Calculations on a freestanding sheet of Hf2TiSe6 in R-3 (1L) with PBE+D3(BJ) yield an energy of cleavage of 0.47 J/m^2.
Calculations on the (100) surface of KNi2Se2 in I4/mmm (3.9 Å film) with DFT-r2SCAN yield a γ_surf of 0.35 J/m^2.
With DFT-PBEsol, we obtain for SiGe2C5 in I-42m a volume of 9.7 Å³ per atom.
With DFT-PBE, we obtain for K3AgSe2O8 in P-3m1 a highest Γ-point phonon frequency of the simulation cell of 865.8 cm⁻¹.
With DFT-PBEsol, we obtain for Li2NbBiO6 in R-3 a me* of 0.72 m_0.
With DFT-r2SCAN, we obtain for ordered Hf0.125Ti0.875Si in Fmmm a unit-cell parameter a of 7.367 Å, a b lattice parameter of 8.519 Å and a lattice parameter c of 15.14 Å.
With GFN1-xTB (tight binding), we obtain for ordered Sn0.25Si0.75C in Amm2 a volume of 11.7 Å³ per atom.
Calculations on monoclinic ZrO2(001) surface (7.8 Å thick) with DFT-PBEsol yield a mean NN distance of 1.994 Å, a film thickness measured between the outermost atomic centers of 7.193 Å and a minimum distance between any two atoms of 1.968 Å.
With rev-vdW-DF2, we obtain for chalcopyrite ZnSnP2 a calculated energy gap of 0.60 eV. Experiment gives it a band gap of 1.45 eV (chalcopyrite).
With r2SCAN+rVV10, we obtain for a freestanding sheet of SnO in Pmn21 (layer count 2) an ionization potential of 5.47 eV. As measured, SnO (P4/nmm) has an ionisation energy of 4.65 eV (film, p-type, measured in air, photoelectron spectroscopy in air).
Calculations on CdZnSe2 in P3m1 with Stillinger-Weber (force field) yield a volume of 25.1 Å³ per atom.
Calculations on ZrAlC2(110) surface in P4/mmm (4.6 Å thick) with DFT-PBEsol yield a mean NN distance of 2.153 Å, a film thickness measured between the outermost atomic centers of 2.409 Å and a minimum distance between any two atoms of 2.093 Å.
With DFT-PBEsol, we obtain for the (101) surface of SnSi2 in I41/amd (4.0 Å film, hydrogen-capped) an EA of 3.55 eV.
With DFT-PBE, we obtain for PbSn2SSe2(10-10) surface in P-3m1 (14.5 Å thick) an EA of 4.01 eV.
With DFT (LDA), we obtain for a freestanding sheet of YBiSSe2 in R3m (1L) an enthalpy of formation of -1.16 eV per atom.
With optB86b-vdW, we obtain for Na3MnCAsO7 in P21/m a me* of 0.53 m_0.